Simulation summary

1. ZrP (space group R3m): LDA mean density of states in a window of roughly ±0.4 eV centred on EF 0.286 states/eV per atom